First-principles data

S on N's site with added H near the interface of Si3N4 on the polar faces of GaN (in the GaN, 3.9 Å away from interface 1 with Si3N4, gallium face (0001)) was studied in HISS (remark: one site in one model; the same calculation in HSE06 missed its lab check), where its energy of the +2/0 transition level relative to the valence-band edge of GaN equals 3.12 eV.
a Ga dangling bond with N_3 back-bonding and an added Br, near the SiO2/GaN interface on the polar faces (in the GaN, 0.7 Å away from interface 1 with SiO2, gallium face (0001)) was studied in TASK (remark: one site in one model; one charge is only metastable; a lower structure may be missing; the passivant also bonds to other atoms; the passivant doesn't stay bonded at the defect; the defect moves or rebonds away from this site; a nearby site is lower; a lower state of another sort isn't counted; the same calculation in HSE06 missed its lab check), where its energy of the +1/0 transition level relative to the valence-band edge of GaN equals -0.31 eV.
Within r²SCAN, the V_O + 2H defect close to the HfO2/GaN(0001) interface (0.8 Å from the Ga-face GaN (0001) interface (interface 1) into the amorphous HfO2) (remark: one site in one model; one charge is only metastable; the passivant doesn't stay bonded at the defect; the same calculation in HSE06 missed its lab check) is found to have an energy of the +2/+1 transition level relative to the valence-band edge of GaN of 4.09 eV.
the V_O + 2H defect close to the Al2O3/GaN(0001) interface (1.1 Å from the Ga-face GaN (0001) interface (interface 1) into the amorphous Al2O3) was studied in HISS (remark: one site in one model; the same calculation in HSE06 missed its lab check), where its energy of the +2/0 transition level relative to the valence-band edge of GaN equals 2.74 eV.
a Ga vacancy near the interface of pseudomorphic Al0.25Ga0.75N on GaN(0001) (4.2 Å into the Al0.25Ga0.75N from interface 1, the Ga face, (0001), of GaN against Al0.25Ga0.75N, at a site bonded to 4 N) was studied in r²SCAN (remark: one site in one model; a metastable level in HSE06; a broken-symmetry spin state; the same calculation in HSE06 missed its lab check), where its energy of the +1/0 transition level relative to the valence-band edge of GaN equals 0.02 eV.
Within r²SCAN, an O vacancy with added NH near the interface of Al2SiO5 on GaN(0001) (0.8 Å from the Ga-face GaN (0001) interface (interface 1) into the amorphous Al2SiO5) (remark: one site in one model; a metastable level in HSE06; the same calculation in HSE06 missed its lab check) is found to have an energy of the +2/+1 transition level relative to the valence-band edge of GaN of 0.85 eV and an energy of the +1/0 transition level relative to the valence-band edge of GaN of 0.24 eV.